Simulation summary

DFT-PBEsol gives orthorhombic MgCdO2 in Pmmn a static k value of 20.4.

DFT (r2SCAN) gives orthorhombic Na2TiSe3 in Imm2 a static k value of 6.8.

DFT (r2SCAN) gives orthorhombic Li3BrI2 in Imm2 a static k value of 4.9.

DFT (r2SCAN) gives monoclinic Ca2WSe5 in C2 (remark: doubtful) a static k value of 17.8.